{"formula": "BaCaPtSi3", "sg": "Fmmm", "xc": "r²SCAN", "worst-axis ρ0λ [×10⁻¹⁶ Ω m²]": 68.5}
{"formula": "Ca3Ga2Pt7", "sg": "R-3m", "xc": "r²SCAN", "worst-axis ρ0λ [×10⁻¹⁶ Ω m²]": 29.1}
{"formula": "Ag2Mg2Sc5Zn", "sg": "P4/mbm", "xc": "r²SCAN", "worst-axis ρ0λ [×10⁻¹⁶ Ω m²]": 26.0}
{"formula": "BaGa12Pt6", "sg": "R-3m", "xc": "r²SCAN", "worst-axis ρ0λ [×10⁻¹⁶ Ω m²]": 57.1}
{"formula": "Y8RhIn3", "sg": "P63mc", "xc": "r²SCAN", "worst-axis ρ0λ [×10⁻¹⁶ Ω m²]": 883}
{"formula": "Ag2Br9Cs3Pb", "sg": "P-3m1", "xc": "r2SCAN+rVV10", "worst-axis ρ0λ [×10⁻¹⁶ Ω m²]": 63.9}
{"formula": "MgRh2Zn6", "sg": "C2/m", "xc": "r²SCAN", "worst-axis ρ0λ [×10⁻¹⁶ Ω m²]": 16.5}
{"formula": "S4Ta3", "sg": "C2/m", "xc": "r²SCAN", "worst-axis ρ0λ [×10⁻¹⁶ Ω m²]": 59.1}
{"formula": "CaMg2Pd9", "sg": "P4/mmm", "xc": "r²SCAN", "worst-axis ρ0λ [×10⁻¹⁶ Ω m²]": 14.1}
{"formula": "IrPd2Ti3", "sg": "P4/mmm", "xc": "r²SCAN", "worst-axis ρ0λ [×10⁻¹⁶ Ω m²]": 12.4}
{"formula": "Ga2MgNi2", "sg": "P4/mbm", "xc": "r²SCAN", "worst-axis ρ0λ [×10⁻¹⁶ Ω m²]": 17.9}
{"formula": "CHf2Sn MAX phase", "xc": "r²SCAN", "worst-axis ρ0λ [×10⁻¹⁶ Ω m²]": 22.5}
{"formula": "Y6GeS4", "sg": "Cmcm", "xc": "r²SCAN", "worst-axis ρ0λ [×10⁻¹⁶ Ω m²]": 49.9}
{"formula": "MgRh4Sc2Y", "sg": "R-3m", "xc": "r²SCAN", "worst-axis ρ0λ [×10⁻¹⁶ Ω m²]": 16.4}
{"formula": "F10IrRb4", "sg": "I4/m", "xc": "r²SCAN", "worst-axis ρ0λ [×10⁻¹⁶ Ω m²]": 418, "charge-current spin polarization Pj [%]": -100}
{"formula": "Ga4MgPd", "sg": "Cmcm", "xc": "r²SCAN", "worst-axis ρ0λ [×10⁻¹⁶ Ω m²]": 18.4}
{"formula": "Pd6Sn2Te", "sg": "P-62m", "xc": "r²SCAN", "worst-axis ρ0λ [×10⁻¹⁶ Ω m²]": 16.7}
{"formula": "AlCuPd3", "sg": "Cmcm", "xc": "r²SCAN", "worst-axis ρ0λ [×10⁻¹⁶ Ω m²]": 13.6}
{"formula": "Rh5Al", "sg": "Cmmm", "xc": "r²SCAN", "worst-axis ρ0λ [×10⁻¹⁶ Ω m²]": 15.2}
{"formula": "CoSn2Y", "sg": "Cmcm", "xc": "r²SCAN", "worst-axis ρ0λ [×10⁻¹⁶ Ω m²]": 33.5}
{"formula": "LaPt3Si", "sg": "I4mm", "xc": "r²SCAN", "worst-axis ρ0λ [×10⁻¹⁶ Ω m²]": 19.2}
{"formula": "Ba2In3MgPd4", "sg": "P-4m2", "xc": "r²SCAN", "worst-axis ρ0λ [×10⁻¹⁶ Ω m²]": 23.8}
{"formula": "Sc2ZnAl3", "sg": "Fmmm", "xc": "r²SCAN", "worst-axis ρ0λ [×10⁻¹⁶ Ω m²]": 17.3}
{"formula": "Hf2Rh3Zn", "sg": "P-3m1", "xc": "r²SCAN", "worst-axis ρ0λ [×10⁻¹⁶ Ω m²]": 13.8}
{"formula": "YbIrSi", "sg": "Pnma", "xc": "r²SCAN", "worst-axis ρ0λ [×10⁻¹⁶ Ω m²]": 40.6}
{"formula": "PSiY2", "sg": "Cmcm", "xc": "r²SCAN", "worst-axis ρ0λ [×10⁻¹⁶ Ω m²]": 49.6}
{"formula": "Ba3InSi", "sg": "C2/m", "xc": "r²SCAN", "worst-axis ρ0λ [×10⁻¹⁶ Ω m²]": 246, "charge-current spin polarization Pj [%]": 4}
{"formula": "InLi2Sn", "sg": "Pmmn", "xc": "r²SCAN", "worst-axis ρ0λ [×10⁻¹⁶ Ω m²]": 23.2}
{"formula": "Ca5Sn", "sg": "Cmmm", "xc": "r²SCAN", "worst-axis ρ0λ [×10⁻¹⁶ Ω m²]": 33.7}
{"formula": "AgMgSe4Sn2", "sg": "P2/m", "xc": "r²SCAN", "worst-axis ρ0λ [×10⁻¹⁶ Ω m²]": 46.9}
{"formula": "HfMnSi", "sg": "Pnma", "xc": "r²SCAN", "worst-axis ρ0λ [×10⁻¹⁶ Ω m²]": 101}
{"formula": "B2Co5MnTi2", "sg": "P4/mbm", "xc": "r²SCAN", "worst-axis ρ0λ [×10⁻¹⁶ Ω m²]": 51.8, "charge-current spin polarization Pj [%]": 41}